amorphous InGaZnO4 of low density (5.24 g/cm³), O atom (bonded to 1 In and 2 Ga; 3.05 Å from the defect) at interstitial H (charge -1; as H on metal; nearest metals Zn at 1.7 Å, Zn at 1.8 Å, In at 3.1 Å, In at 3.4 Å and Zn at 3.7 Å) / r2SCAN (remark: not checked against measurements; a learned potential made the glass; the structure isn't a minimum in HSE06; usually not the lowest form at this charge; includes a lasting rearrangement of the glass; without the cell's charged background, about 0.2 eV higher per unit of positive charge; with the core hole its sign may differ) / initial-state O 1s core-level binding energy shift relative to the O average in the defect-free film: 0.41 eV / initial-state O 1s core-level binding energy shift relative to the same atom in the defect-free structure: 0.00 eV